Calculated properties

| compound | space group | system | theory | remark | result |
|---|---|---|---|---|---|
| Ti₂CN | I4₁/amd, tetragonal | interstitial Li (Liᵢ) diffusion, an ordered alloy | RPBE on r²SCAN geometries | not checked against measurements | migration barrier (along [100]) 1.35 eV; migration barrier (in all three dimensions) 1.43 eV; solution energy at the highest saddle (against bulk Li) 5.32 eV |
| NbN | P-6m2 | Ge migration by the vacancy mechanism, on N's site, paired with a vacancy of N | RPBE on r²SCAN geometries | not checked against measurements; a structure wasn't relaxed in its final electronic state; activation energies built on it missed their lab check | migration barrier (within the (001) plane) 3.51 eV; upper bound on the migration barrier (in all three dimensions) 5.32 eV; top of the highest hop in which the guest moves (above the lowest guest-vacancy pair) 2.79 eV |
| RuAl | Pm-3m | Re migration by the vacancy mechanism, on Al's site, paired with a vacancy of Al | r²SCAN | not checked against measurements; activation energies built on it missed their lab check | migration barrier (in all three dimensions) 4.87 eV; top of the highest hop in which the guest moves (above the lowest guest-vacancy pair) 4.87 eV |
| Ni3Si | Pm-3m | Ti migration by the vacancy mechanism, on Ni's site, paired with a vacancy of Ni | optB86b-vdW on r²SCAN geometries | not checked against measurements; an upper bound; activation energies built on it missed their lab check | migration barrier (in all three dimensions) 1.00 eV; top of the highest hop in which the guest moves (above the lowest guest-vacancy pair) 0.33 eV |
| RhAl | Pm-3m, cubic | Pd diffusion via vacancies, on Al's site, paired with a vacancy of Al | PBEsol on r²SCAN geometries | not checked against measurements; an upper bound; activation energies built on it missed their lab check | migration barrier (in all three dimensions) 2.98 eV; top of the highest hop in which the guest moves (above the lowest guest-vacancy pair) 1.68 eV |
| Ti₂AlC | P6₃/mmc, hexagonal | interstitial Cr (Crᵢ) diffusion | PBEsol on r²SCAN geometries | not checked against measurements | migration barrier (within the (001) plane) 0.28 eV; upper bound on the migration barrier (in all three dimensions) 4.48 eV; solution energy at the highest saddle (against bulk Cr) 2.64 eV |
| Mo₂C | Pbcn, orthorhombic | Ga diffusion via vacancies, on Mo's site, paired with a vacancy of Mo, axes a < c < b | RPBE on r²SCAN geometries | not checked against measurements; activation energies built on it missed their lab check | migration barrier (within the (010) plane) 2.95 eV; upper bound on the migration barrier (in all three dimensions) 3.07 eV; top of the highest hop in which the guest moves (above the lowest guest-vacancy pair) 0.73 eV |
| Nb₂N | P-31m, trigonal | Bi diffusion via vacancies, on Nb's site, paired with a vacancy of Nb | r²SCAN | not checked against measurements; activation energies built on it missed their lab check | migration barrier (within the (001) plane) 4.26 eV; upper bound on the migration barrier (in all three dimensions) 4.72 eV; top of the highest hop in which the guest moves (above the lowest guest-vacancy pair) 4.25 eV |
| IrAl | Pm-3m, cubic | Bi diffusion via vacancies, on Ir's site, paired with a vacancy of Ir | r²SCAN | not checked against measurements; the ideal crystal is unstable in this method; an upper bound; activation energies built on it missed their lab check | migration barrier (in all three dimensions) 4.23 eV; top of the highest hop in which the guest moves (above the lowest guest-vacancy pair) 1.42 eV |
| TaN | P-6m2 | Fe migration by the interstitial mechanism | r²SCAN | not checked against measurements; a lower path may be missing | migration barrier (within the (001) plane) 3.92 eV; upper bound on the migration barrier (in all three dimensions) 4.11 eV; solution energy at the highest saddle (against bulk Fe) 11.43 eV |
| TiSi2 | Cmcm | Ru migration by the vacancy mechanism, on Ti's site, paired with a vacancy of Ti, axes a < c < b | PBEsol on r²SCAN geometries | not checked against measurements; an upper bound; activation energies built on it missed their lab check | migration barrier (along [100]) 4.49 eV; upper bound on the migration barrier (within the (010) plane) 4.97 eV; top of the highest hop in which the guest moves (above the lowest guest-vacancy pair) 3.79 eV |
| transport of a substitutional Ta atom with an accompanying vacancy on the Ni sublattice along the Σ3 (112)[1-10] symmetric tilt grain boundary of CsCl-prototype NiAl | - | - | PBEsol | not checked against measurements; a path might leave an antisite behind; a lower path may exist | migration barrier (along [1-10]) 2.75 eV; migration barrier (along [11-1]) 2.91 eV; migration barrier in the easiest direction minus the bulk's 0.12 eV; migration barrier in the easiest direction minus the bulk's, plus the segregation energy -0.79 eV |
| NbB₂ | P6/mmm, hexagonal | W diffusion via vacancies, on Nb's site, paired with a vacancy of Nb | RPBE on r²SCAN geometries | not checked against measurements; activation energies built on it missed their lab check | migration barrier (within the (001) plane) 5.55 eV; upper bound on the migration barrier (in all three dimensions) 7.96 eV; top of the highest hop in which the guest moves (above the lowest guest-vacancy pair) 5.28 eV |
| diffusion of the pair of substitutional Sb and a vacancy on Si sites along the (103)[010] symmetric tilt grain boundary in C11b WSi2 | - | - | PBEsol | not checked against measurements | migration barrier (along [010]) 1.64 eV; migration barrier (along [-301]) 2.39 eV; migration barrier in the easiest direction minus the bulk's 0.58 eV; migration barrier in the easiest direction minus the bulk's, plus the segregation energy -0.49 eV |